Computed values

Q: What does DD-r²SCANH+SOC give for Pb$_{Ge}$ in rutile GeO$_{2}$ (25% Pb doping)?
A: The theoretical widest DOS gap near the Fermi level E$_{F}$ is 3.667 eV and the theoretical occupied-unoccupied gap is 3.667 eV.
Measurements on undoped GeO2 (rutile, P42/mnm) find an optical gap of 5.35 eV (direct-allowed transition).

Task: estimate the r²SCAN result for Ag$_{2}$Ni$_{10}$Sb$_{3}$Zn (Pmm2) (near configuration).
Answer: shortest Ag···Ag pair distance d$_{min}$ 2.744 Å

Task: estimate the SG4 result for La$_{Au}^{0}$ (5-fold site) in Au$_{2}$Ge$_{2}$La (P4/nmm) (30-site supercell, all Δμ = 0 relative to the elemental phases) (remark: doubtful: it includes the strain energy of another functional's geometry).
Answer: defect formation enthalpy ΔH$_{f}$ 1.82 eV

Task: estimate the r²SCAN result for As substituting for Se (site 2 of 5) in Cd5ZnSe5Te (P1) (1 in 10).
Answer: unit-cell edge length a 4.279 Å, b 7.128 Å, c 11.51 Å, average nearest-neighbor distance at the 4-coordinate dopant site 2.549 Å and relative change in volume per atom -0.298 %